Computed values

Within r2SCAN+rVV10, Ta₄AlW₅ (space group #123) is found to have a N(E) within ~0.2 eV of EF of 0.689 states/eV per atom.
Within r2SCAN+rVV10, GeSiC (space group #164) (-3.6% biaxial strain parallel to (0001)) is found to have a N(E) within ~0.2 eV of EF of 0.155 states/eV per atom, a strain energy Es of 45.90 meV per atom and a mean in-plane stress σ∥ (positive = tensile) of -14.65 GPa.
Within GGA-PBEsol, LiZr4TiGe4 (space group P4/m) is found to have a N(E) within ~0.2 eV of EF of 0.505 states/eV per atom, a polycrystalline shear modulus in the Voigt-Reuss-Hill approximation of 84.50 GPa, a Young's modulus E in the Hill approximation of 206.1 GPa, an elastic constant C11 of 214.1 GPa, an elastic constant C12 of 56.56 GPa and an elastic constant C13 of 88.12 GPa.
Sn2S (space group P63/mmc) was studied in r²SCAN, where its N(E) within ~0.2 eV of EF equals 0.362 states/eV per atom.
LaO₂ (space group #141) was studied in WC (remark: doubtful: a missing or small moment may come from starting with too little spin, or none), where its N(E) within ~0.2 eV of EF equals 1.719 states/eV per atom and its relative energy E_rel (reference: C2/m structure) equals 546.5 meV per atom.
Within HSE, La₂Ni₂SnSiAs₂ (space group #99) (+1% biaxial strain parallel to (001)) is found to have a N(E) within ~0.2 eV of EF of 0.454 states/eV per atom, a strain energy Es of 2.076 meV per atom and a mean in-plane stress σ∥ (positive = tensile) of 1.559 GPa.
Mn3B4 (space group Immm) (-0.8% biaxial strain in the (100) plane) was studied in r²SCAN, where its N(E) within ~0.2 eV of EF equals 0.327 states/eV per atom, its degree of spin polarisation around EF equals -2.02 % and its highest spin moment of any atom equals 2.395 μ_B. Measurements on unstrained Mn3B4 (orthorhombic, Immm) find an ordered moment of 2.92 μB (for Mn, 4.2 K, Mn I site).
Within LDA, Cu₃Sn₂Sb (space group #123) (remark: doubtful) is found to have a N(E) within ~0.2 eV of EF of 0.378 states/eV per atom.
Within r²SCAN, CsCd₄Bi₃ (space group #123) (-1.2% uniaxial deformation along [110]) is found to have a N(E) within ~0.2 eV of EF of 0.101 states/eV per atom, a strain energy Es of 0.380 meV per atom and a σ (uniaxial, tension positive) of -0.267 GPa.
Within r²SCAN, YScAu2Si2 (space group P3m1) (at 12 GPa) is found to have a N(E) within ~0.2 eV of EF of 0.362 states/eV per atom.
Sc₃HfCd₄ (space group #123) was studied in vdW-DF, where its N(E) within ~0.2 eV of EF equals 1.129 states/eV per atom.
Within vdW-DF-cx, PdIn (space group Pm-3m) is found to have a N(E) within ~0.2 eV of EF of 0.361 states/eV per atom and a mean magnitude of the group velocity on the Fermi surface of 9.730 10⁵ m/s.
Sr2PtCu (space group P63/mmc) (-3% biaxial strain in the (0001) plane) was studied in r2SCAN+SOC, where its N(E) within ~0.2 eV of EF equals 0.700 states/eV per atom, its strain energy Es equals 19.96 meV per atom and its mean in-plane stress σ∥ (positive = tensile) equals -3.419 GPa.
Sn (space group #166) was studied in r²SCAN, where its N(E) within ~0.2 eV of EF equals 0.519 states/eV per atom and its mean magnitude of the group velocity on the Fermi surface equals 13.09 10⁵ m/s.
Co₂Pt₂PdNi (space group #99) (+1.5% biaxial strain parallel to (001)) was studied in GGA-PBEsol, where its N(E) within ~0.2 eV of EF equals 1.169 states/eV per atom, its degree of spin polarisation around EF equals -62.91 %, its highest spin moment of any atom equals 1.916 μ_B, its strain energy Es equals 5.831 meV per atom and its mean in-plane stress σ∥ (positive = tensile) equals 4.572 GPa.
La2Cu2Zn (space group Immm) was studied in GGA-PBEsol, where its N(E) within ~0.2 eV of EF equals 0.851 states/eV per atom.
SrFe2S6 (space group P-31m) was studied in HSE, where its N(E) within ~0.2 eV of EF equals 0.256 states/eV per atom.
Zr₂AgNi₃In₂ (space group #115) (+3% strain along [001], no Poisson relaxation) was studied in HSE, where its N(E) within ~0.2 eV of EF equals 0.477 states/eV per atom, its strain energy Es equals 7.566 meV per atom and its σ (uniaxial, tension positive) equals 4.679 GPa.
HfCd (space group #129) (constrained to the HfAg lattice) was studied in LDA, where its N(E) within ~0.2 eV of EF equals 0.733 states/eV per atom and its mean magnitude of the group velocity on the Fermi surface equals 3.867 10⁵ m/s.
Within TM, NbTi₄N₅ (space group #139) is found to have a N(E) within ~0.2 eV of EF of 0.416 states/eV per atom.
Within GGA-PBEsol, CrB-type ScSi (+2% biaxial strain parallel to (100)) is found to have a N(E) within ~0.2 eV of EF of 0.567 states/eV per atom, a mean magnitude of the group velocity on the Fermi surface of 4.060 10⁵ m/s, a strain energy Es of 9.635 meV per atom and a mean in-plane stress σ∥ (positive = tensile) of 4.081 GPa.
Ti₂PbN (space group #166) was studied in r²SCAN, where its N(E) within ~0.2 eV of EF equals 0.551 states/eV per atom and its mean magnitude of the group velocity on the Fermi surface equals 4.684 10⁵ m/s.
Within HSEsol, Zr₃CuAs (space group #63) (remark: doubtful: it relaxed to a cell whose proportions differ from the given one's by over 8%) is found to have a N(E) within ~0.2 eV of EF of 0.647 states/eV per atom.
Sr₂CaGa₂As₄ (space group #12) (constrained to the Sr₂CaIn₂As₄ lattice) was studied in GGA-PBEsol, where its N(E) within ~0.2 eV of EF equals 0.119 states/eV per atom.